Task: estimate the HSE06+BSE result for CdMg4S4Se in I-4m2.
Answer: refractive index n at 589 nm with electron-hole interaction 2.304